1. Al$_2$PAs (Pca2$_1$), (100) face, 6.8 Å thin film: SCAN electron affinity 3.88 eV
2. Ba$_2$SeTe (Pmmn), (100) face, 11.9 Å thin film: TASK electron affinity 1.12 eV
3. TlSe-type GaInSe$_2$, (100) face, 4.0 Å thin film: v2-sregTM electron affinity 5.29 eV
4. InKGe$_2$O$_6$ (C2/c), (001) face, 10.9 Å thin film: LDA electron affinity 4.90 eV
5. Ba2SrGe6 (Immm), (100) surface, 4.7 Å film: PBEsol electron affinity 2.50 eV
6. Sb$_4$SeTe$_5$ (P2/m), sheet, number of layers: 2: r²SCAN+D3(BJ) electron affinity 4.32 eV
7. VCsS$_3$, (100) film, about 10 Å thick, orientation given in the ordered crystal's axes, with selenium in place of the outermost sulfur: r2SCAN electron affinity 4.03 eV
8. FrLi2As (Pmmn), (010) surface, 7.0 Å film: PBEsol electron affinity 2.13 eV
9. Ti$_2$GeO$_6$ (C2/c), (001) face, 10.1 Å thin film: LDA electron affinity 4.90 eV
10. PtSn2Nb2S10 (Cm), sheet, 1 layer: rVV10 electron affinity 5.83 eV
11. alpha-Li2IrO3 (C2/m), (010) surface, 12.6 Å film: HISS+SOC (remark: doubtful: this k-mesh is coarse for a metal) electron affinity 5.52 eV
12. Ba$_2$TeH$_2$ (I4/mmm), (101) face, 12.4 Å thin film: r2SCAN electron affinity 0.67 eV
13. BiAgSrSe$_3$ (P2$_1$/m), (010) face, 8.4 Å thin film: HISS+SOC electron affinity 4.05 eV
14. W$_2$S$_3$Te (Cm), sheet, number of layers: 1: LDA (remark: doubtful) electron affinity 4.49 eV
15. ZnHgS$_2$ (R3m), (11$\bar{2}$0) face, 5.9 Å thin film: HSE06 electron affinity 3.92 eV
16. Ti$_2$ZrHfSe$_8$ (C2/m), sheet, number of layers: 2: r²SCAN+D3(BJ) electron affinity 5.46 eV